Computed values

Formula, Symmetry, Functional, Remark, Result
"F-43m ZnTe (110)/I4/mmm OsAl2 (001) stack, lattice match 2", -, r2SCAN+rVV10 with HSE06 band edges, -, valence band offset of ZnTe with respect to OsAl2 -0.00884 eV; conduction band offset of ZnTe with respect to OsAl2 0.991 eV
Pnma IrGe (011) on a P212121 BaSiO3 (001) substrate, -, r2SCAN+rVV10, -, minimum distance across the interface d_min 1.93 Å; interface dipole 2.46 eV
Ga3 Mg1 Ni4, R-3m, GGA-PBEsol, -, modulus of elasticity in shear 54 GPa; tensile modulus 145 GPa
"P6/mmm AlB2(0001) on Fm-3m Cu(111), fit 2", -, r2SCAN+rVV10, -, work of interfacial separation 3.36 J m-2; minimum distance across the interface d_min 2.05 Å; junction contact potential 1.11 eV
film of Im-3m Ta (110) on Cmc21 ZrGeTe4 (010), -, r2SCAN+rVV10 with HSE06 band edges, this method failed a lab check: a barrier's change between two metals on one substrate, electron Schottky barrier 0.237 eV; hole Schottky barrier 0.401 eV
Pmmn Ag3Sn (100) on a R-3m Sr3P2O8 (0001) substrate, -, r2SCAN+rVV10, this method failed a lab check: work of separation, work of interfacial separation 0.419 J m-2
InAlP2 (110) with a MoSi2 overlayer, -, r2SCAN with HSE06 band edges, this method failed a lab check: a barrier's change between two contacts on one III–V crystal; this method failed a lab check: a barrier's change between two nitrides or other such compounds on Si or Ge, electron Schottky barrier 1.00 eV; hole Schottky barrier 1.23 eV
Pm-3m Ti3InN(100) on Fm-3m TiC(100), -, r2SCAN+rVV10, -, work of interfacial separation 4.70 J m-2; minimum distance across the interface d_min 2.04 Å; junction contact potential -0.840 eV
AlLa on an amorphous Al2O3 substrate, -, r2SCAN meta-GGA, a learned potential made the glass, vacuum work function of the separated metal slab 2.61 eV; unrelaxed W_ad 2.37 J m-2
P-6m2 WN (10-12) on a P-3m1 CaMg2Sb2 (0001) substrate, -, r2SCAN+rVV10, this method failed a lab check: work of separation, work of interfacial separation 2.06 J m-2
"F-43m LiZnP (110)/Pnma Ca3AsN (001) stack, lattice match 2", -, r2SCAN+rVV10 with HSE06 band edges, -, valence band offset of LiZnP with respect to Ca3AsN -0.354 eV; conduction band offset of LiZnP with respect to Ca3AsN -0.132 eV
I4/mcm CuAl2 (110) on a Fd-3m ScNi2 (111) substrate, -, r2SCAN+rVV10, -, work of interfacial separation 4.35 J m-2; minimum distance across the interface d_min 2.33 Å; junction contact potential -0.263 eV
ML PbI2 contacted by NbN (100), -, r2SCAN+rVV10 with HSE06 band edges, "the sheet didn't stay whole; this method failed a lab check: a barrier's change between two contacts, against spectra", hole Schottky barrier 2.38 eV
AlF3 (01−12)/TiAl (101) interface, -, r2SCAN+rVV10, this method failed a lab check: a work of adhesion's change between two substrates, work of separation (WoS) 0.850 J m-2; W_adh (upper limit 2 × metal surface energy) 0.848 J m-2; θ_c 126 °
film of F-43m NiMnSb (111) on P63mc InN (0001)A, -, r2SCAN+rVV10 with HSE06 band edges, this method failed a lab check: a barrier's change between two metals on one substrate, electron Schottky barrier -0.599 eV; hole Schottky barrier 1.28 eV
Pbam Ca2SnO4 (101)/F-43m GaP (110) stack, -, r2SCAN+rVV10 with HSE06 band edges, -, valence band offset of Ca2SnO4 with respect to GaP -2.20 eV; conduction band offset of Ca2SnO4 with respect to GaP 0.0647 eV